Computed values

When FePtSb4 (space group P2/m) is calculated with r²SCAN, the shear elastic modulus is 51 GPa and the Young's modulus (Y) is 130 GPa.

We ran r2SCAN+rVV10 on TaS (space group P-6m2) and found that its shear elastic modulus is 106 GPa and its Young's modulus (Y) is 272 GPa.

When NaGe₂N₃ (space group Cmc2₁) is calculated with r²SCAN, the shear elastic modulus is 86 GPa and the Young's modulus (Y) is 216 GPa.

We ran r²SCAN on Ti2GeC MAX phase (space group P63/mmc) and found that its shear elastic modulus is 114 GPa and its Young's modulus (Y) is 279 GPa.

When ScHf₃Si₄ (space group Pmm2) is calculated with r²SCAN, the shear elastic modulus is 93 GPa and the Young's modulus (Y) is 231 GPa.

When GdHCl₂ (space group P2₁/m) is calculated with r2SCAN+rVV10, the shear elastic modulus is 15 GPa and the Young's modulus (Y) is 37 GPa.

We ran r²SCAN on IrVO₅ (space group C2/c) and found that its shear elastic modulus is 47 GPa and its Young's modulus (Y) is 113 GPa.

We ran r2SCAN+rVV10 on Ga₂TeSe₂ (space group I4₁md) and found that its shear elastic modulus is 20 GPa and its Young's modulus (Y) is 48 GPa.

We ran r²SCAN on NaSrBr3 (space group Cmcm) and found that its shear elastic modulus is 11 GPa and its Young's modulus (Y) is 29 GPa.

When CaNi5B2 (space group Immm) is calculated with r²SCAN, the shear elastic modulus is 81 GPa and the Young's modulus (Y) is 208 GPa.

We ran r2SCAN+U on BiCoO(PO4) (space group P21/c) and found that its shear elastic modulus is 45 GPa and its Young's modulus (Y) is 115 GPa.

When CdAl₄Sb₄S (space group R3m) is calculated with r2SCAN+rVV10, the shear elastic modulus is 29 GPa and the Young's modulus (Y) is 74 GPa.

We ran r²SCAN on LaGeSbO₆ (space group P312) and found that its shear elastic modulus is 64 GPa and its Young's modulus (Y) is 169 GPa.

We ran r2SCAN+rVV10 on Cs2SiSe4 (space group C2/m) and found that its shear elastic modulus is 8 GPa and its Young's modulus (Y) is 21 GPa.

We ran r²SCAN on pyrochlore Lu₂Sn₂O₇ and found that its shear elastic modulus is 105 GPa and its Young's modulus (Y) is 267 GPa.

We ran r²SCAN on TiRhAl₅ (space group P4/mmm) and found that its shear elastic modulus is 73 GPa and its Young's modulus (Y) is 183 GPa.